a-InGaO (In:Ga = 1:5), O atom (bonded to 2 In and 2 Ga; 3.15 Å from the defect) at interstitial H (charge -1; as a hydroxyl; nearest metals Ga at 2.6 Å, In at 2.7 Å, Ga at 2.8 Å, Ga at 2.9 Å and Ga at 3.2 Å) | r²SCAN (remark: not checked against measurements; a learned potential made the glass; metals trap two of the electrons, and in HSE06 such forms are almost never as stable as charge +1; includes a lasting rearrangement of the glass; without the cell's charged background, about 0.2 eV higher per unit of positive charge; with the core hole its sign may differ) | O 1s binding energy shift in the initial-state approximation, relative to the O mean in the pristine film 0.91 eV | initial-state O 1s core-level binding energy shift relative to the same atom in the defect-free structure 0.59 eV
amorphous InGaZnO_x (In/Ga/Zn molar ratio 2/1/2), O atom (bonded to 1 In and 2 Ga; 3.89 Å from the defect) at interstitial H (charge +1; as a hydroxyl; nearest metals Zn at 2.5 Å, Zn at 2.5 Å, Ga at 2.5 Å, In at 2.7 Å and In at 3.2 Å) | r²SCAN (remark: not checked against measurements; a learned potential made the glass; without the cell's charged background, about 0.2 eV higher per unit of positive charge; with the core hole its sign may differ) | O 1s binding energy shift in the initial-state approximation, relative to the O mean in the pristine film 0.48 eV | initial-state O 1s core-level binding energy shift relative to the same atom in the defect-free structure 0.07 eV